DFT-LDA run on tetragonal P42/nmc HfO2 with Al substituting 6.25% of the cation sites and charge-compensating vacancies on 1.56% of the O sites, clamped to the polar phase's (001) plane at +1% biaxial strain, in its own lowest orientation, one quasi-random Hf30Al2O63 cell (remark: not checked against measurements; the tetragonal cell is distorted, and is tetragonal only on average) finished: shortest pseudocubic lattice parameter = 4.979 Å, intermediate edge length of the pseudocubic cell = 5.008 Å, longest pseudocubic axis = 5.218 Å
PBEsol ΔSCF on r²SCAN+rVV10 geometries run on 2×1-reconstructed Si(100) slab with both atoms of every dimer singly F-terminated, Cl atom (in Cl3Zr; bonded to Zr; one of 3 alike) of reacted ZrCl4 (split into Cl3FZr (with F from the slab, on F) and Cl (on Si)), coverage 0.85 per nm² (remark: not checked against measurements; other products may be lower) finished: ΔBE(Cl 2p3/2) vs. Cl bonded to Zr in ZrCl4(g) = -1.35 eV
r²SCAN run on a-InGaZnO4, O atom (bonded to 1 In, 2 Ga and 1 Zn; 3.19 Å from the defect) at an O vacancy holding one H (charge -1; as H on metal; the missing O was bonded to 1 In, 1 Ga and 1 Zn; nearest metals In at 1.5 Å, Ga at 1.6 Å, Ga at 2.6 Å, Ga at 3.5 Å and Ga at 3.6 Å) (remark: such values missed their lab check; a learned potential made the glass; the structure isn't a minimum in HSE06; metals trap two of the electrons, and in HSE06 such forms are almost never as stable as charge +1) finished: oxygen-17 quadrupolar coupling C_Q = -2.04 MHz, quadrupolar asymmetry parameter ηQ = 0.52
r²SCAN ΔSCF on r²SCAN+rVV10 geometries run on pristine β-Si3N4(0001), Cl atom (bonded to Al, and to Si of the surface; one of 2 alike) of intact adsorbed AlCl3, coverage 0.67 per nm² (remark: its lab check passed, but had no case like this; the surface is metastable, as it has a lower form; at best metastable, as a reacted form is lower) finished: Cl 2p3/2 XPS peak position on a binding-energy scale zeroed at the adsorbate-free surface's vacuum level and calibrated with one measured line = 206.40 eV
rev-vdW-DF2 run on reaction Al(N(CH3)2)3* + Ti(N(CH3)2)2Cl2* → Al(N(CH3)2)3Cl* + Ti(N(CH3)2)2Cl* on Al-terminated γ-TiAl(110) (remark: this method puts whole depositions too far uphill) finished: ΔEr (each adsorbed species calculated separately) = 0.14 eV
r²SCAN with semicore states run on amorphous 2:1:2 indium-gallium-zinc oxide, In atom (bonded to 5 O at 2.07 to 2.32 Å), defect-free, quenched sample 1 (remark: such values missed their lab check, which had only other elements; a learned potential made the glass) finished: ¹¹⁵In NMR quadrupolar coupling parameter C_Q = 268 MHz
transition-state theory on ωB97M-V//r²SCAN+rVV10 run on amorphous SiO2 with 4.1 OH per nm², bis(dimethylamino)dimethylsilane adsorbed, 1.45 nm² cell, gas at 10 Pa (remark: not checked against measurements; one patch of a glass that a learned potential made; the slab has a lower form) finished: lg θeq for molecular adsorption at 250 °C, with no reactions considered = -5.0
r²SCAN-D4//ωB97X-D3(BJ) run on gaseous Bi(NH2)3, name: triamidobismuth (remark: not checked against measurements; the ion is at best metastable) finished: anion vertical electron detachment energy (VEDE) = 0.91 eV
a collision-limit estimate on ωB97M-V//PBE0-D3(BJ) run on the gas-phase reaction HfCp2Cl2 → HfCpCl2 + Cp (remark: not checked against measurements) finished: log10 of the upper-bound first-order rate constant (s⁻¹) in the high-pressure limit at 200 °C = -21.6, log10 of the upper-bound first-order rate constant (s⁻¹) in the high-pressure limit at 300 °C = -14.3, log10 of the upper-bound first-order rate constant (s⁻¹) in the high-pressure limit at 400 °C = -9.1
a collision-limit estimate on ωB97M(2)//PBE0-D3(BJ) with Lindemann falloff run on gas-phase reaction Al(C2H5)Br2 → Al(C2H5)Br + Br (remark: not checked against measurements) finished: log10(k_max / s⁻¹) at 300 °C in 100 Pa N2, with k_max an upper bound on the rate constant = -21.4
rev-vdW-DF2 run on OH-terminated α-Al2O3(0001) with 15.3 bridging OH nm⁻², band of the Mo-F stretch of F bonded to Mo (mixed with the bend of OH bonded to two Al; the lower in wavenumber of 2 such; one mode per cell) at the reacting site after the step O-H* + MoF6 → O-MoF5* + HF, 1.4 nm² cell (remark: not checked against measurements; the product may have lower forms; less sure, as it couples to atoms that were held) finished: IR intensity per cell with the field normal to the surface = 15 km/mol
HSE run on w-ZnO:Cd with Cd at 8.33% of cation sites, stress-free, one quasi-random Zn44Cd4O48 cell (remark: not checked against measurements) finished: ε⊥(0) relative to c at fixed strain = 8.30, low-frequency dielectric constant for E ∥ c, clamped cell = 9.27
RPBE//rev-vdW-DF2 run on AlClI2/CoAl(110) with mixed Al/Co termination (remark: the same calculation in rev-vdW-DF2 missed its lab check on binding energies; an adsorbate has partly split; some starts fell apart, so it may be short-lived) finished: harmonic Gibbs free energy of adsorption at 10 Pa and 200 °C = -0.73 eV, harmonic Gibbs free energy of adsorption at 10 Pa and 300 °C = -0.45 eV, harmonic Gibbs free energy of adsorption at 10 Pa and 400 °C = -0.18 eV
rev-vdW-DF2 run on CH3N(CH)CH2CN(CH2)CH3(a) → CH3N(CH)CH2CN(CH)CH3(a) + H(a) on the Co(0001) facet (remark: not checked against measurements) finished: ΔEr (each adsorbed species calculated separately) = -0.18 eV
scalar-relativistic PBE0 run on an isolated pair of neutral Rb and Pb atoms, lowest electronic state found, head-on collision, by centre-of-mass energy (remark: not checked against measurements; lacks spin-orbit coupling, which matters here) finished: minimum interatomic separation R_min in a collision at 1 eV = 2.461 Å, minimum interatomic separation R_min in a collision at 3 eV = 2.248 Å, minimum interatomic separation R_min in a collision at 10 eV = 1.910 Å, minimum interatomic separation R_min in a collision at 30 eV = 1.591 Å, minimum interatomic separation R_min in a collision at 100 eV = 1.255 Å
r²SCAN with semicore states run on amorphous 1:2:1 indium-gallium-zinc oxide, O atom (bonded to 2 Ga and 1 Zn at 1.79 to 2.01 Å), defect-free, quenched sample 3 (remark: such values missed their lab check; a learned potential made the glass) finished: oxygen-17 quadrupolar coupling C_Q = 4.98 MHz
harmonic transition-state theory on rev-vdW-DF2 run on reaction Cu(CH3CH(CH2)CH3)* → Cu(CH3C(CH2)CH3)* + H* on Al-terminated θ-CuAl2(001) (remark: this method missed its lab check on barriers; the barrier may be too low, as DFT didn't follow the whole path) finished: log10(k1/s⁻¹), forward step, T = 200 °C = 6.6, log10(k1/s⁻¹), forward step, T = 300 °C = 7.7, log10(k1/s⁻¹), forward step, T = 400 °C = 8.5, lg(k_rev/s⁻¹) at 300 °C, site-normalised, unit coverages = 7.8
r²SCAN+rVV10 run on wurtzite GaN with Sc on 8.33% of the cation sites, (0001) film at +2% biaxial strain, one quasi-random Ga44Sc4N48 cell finished: average Born dynamical charge of Ga transverse to the c axis = 2.68 e, mean Born effective charge of gallium parallel to the c axis = 2.79 e, average Born dynamical charge of Sc transverse to the c axis = 2.95 e, mean Born effective charge of scandium parallel to the c axis = 3.35 e, average Born dynamical charge of N transverse to the c axis = -2.70 e, mean Born effective charge of nitrogen parallel to the c axis = -2.84 e
RPBE//rev-vdW-DF2 run on the reaction Mo(N(CH3)2)2(NH3)* → Mo(N(CH3)2)2(NH2)* + H* on Mo/N-terminated β-Mo2N(001) (remark: this method puts whole depositions too far uphill) finished: ΔEr (each adsorbed species calculated separately) = -0.45 eV
PBE0-D3(BJ)//ωB97X-D3(BJ) run on gaseous RuH2Cl, name: chlorodihydridoruthenium (remark: not checked against measurements; a species has a lower, rearranged form; a ground state's spin is unsure) finished: adiabatic ionization energy (rearranged cation) = 8.14 eV
PBE0-D3(BJ) run on gas-phase reaction Sn(NEtMe)2 → SnH(NEtMe) + MeN=CHMe (remark: not checked against measurements) finished: reaction enthalpy change, ΔH_rxn (298 K) = 114.3 kJ/mol, entropy of reaction, ΔS_rxn (T = 298 K, P = 1 bar) = 187 J/(mol K)
RPBE//r²SCAN+rVV10 run on clean W(110), reaction MoO2Cl2 → MoCl* + O* + O* + Cl* (in which further bonds part too), 1.13 nm² cell (remark: r2SCAN+rVV10 missed its lab check on barriers; a higher saddle may lie on the way; a lower path may exist; other bonds change too; the adsorbed molecule has a nearly broken bond) finished: surface reaction barrier starting from the adsorbed state = 0.34 eV
PBEsol ΔSCF on r²SCAN geometries run on beta-gallium oxide, O–O complex (O_i–O_i), charge +2, on the O site with 3 Ga at 1.84 to 1.94 Å, atom: O with 2 O at 1.42 to 1.44 Å and 1 Ga at 2.15 Å, part of the defect (remark: such values missed their lab check; less sure, as charge may have moved towards the hole) finished: O 1s BE shift referenced to the mean over O sites in the pristine host = 5.28 eV
r²SCAN+rVV10 run on AlMe2Cl adsorbed on TiN(111), with a full layer of O in the places of the next N, and H on one O in three, coverage 1.08 per nm², intact (remark: not checked against measurements; an idealized termination) finished: E_ads (vs. ½ [AlMe2Cl]2) = -1.26 eV